First-principles data

Q: What does r2SCAN+rVV10 give for the reaction MoCp2H2 → MoH(C5H5)2* + H* (MoCp2H2 = bis(cyclopentadienyl)dihydridomolybdenum) on Cu (111), bare (0.88 nm² supercell)?
A: The QTAIM charge of the reacting Cu atom at the transition state is 0.04 e, the QTAIM charge of the reacting Mo atom at the transition state is 1.28 e and the QTAIM charge of the reacting H atom at the transition state is -0.26 e.